At the r2SCAN+rVV10 level, a free-standing (100) film of 6 cation layers cut from antipolar orthorhombic (Pbca) ZrO2 (indexed on a 10.1 × 5.3 × 5.1 Å cell, with 2 × (O replaced by NH) on each face per 27 Å² cell) (remark: not checked against measurements) shows a surface energy (mean of both faces, relative to the crystal and free NH3 and H2O at 0 K) of 3.22 J/m², an energy relative to the bulk monoclinic (P21/c) phase and free NH3 and H2O at 0 K of 918.3 meV per cation, an energy of the crystal that it was cut from relative to the bulk monoclinic (P21/c) phase of 21.0 meV per cation and an energy change from the bare film (per O replaced by NH, taking up NH3 and giving off H2O, negative if favorable) of 0.923 eV. According to one-shot HSE06 on r2SCAN+rVV10 orbitals and geometries, a free-standing HfO2 slab (parent phase: antipolar orthorhombic Pbca, orientation: (211), cation layers: 2) (indices defined for lattice constants 10.0, 5.2, 5.0 Å, nothing adsorbed) (remark: not checked against measurements) has a surface energy (mean of both faces) of 1.24 J/m², an energy relative to the bulk monoclinic (P21/c) phase of 922.3 meV per cation and an energy of the crystal that it was cut from relative to the bulk monoclinic (P21/c) phase of 56.9 meV per cation. At the r2SCAN+rVV10 level, a freestanding (100)-oriented Hf0.5Zr0.5O2 thin film 6 cation layers thick, cut from the ferroelectric orthorhombic Pca2_1 phase ([001] polar axis, Hf and Zr on alternating atomic planes, H2O adsorbed on both surfaces at 4 per 26 Å² each) (remark: this method missed its lab check) shows a surface energy (mean of both faces, relative to the crystal and free H2O at 0 K) of -1.08 J/m² and an energy change from the bare film (per H2O taken up, negative if favorable) of -1.176 eV.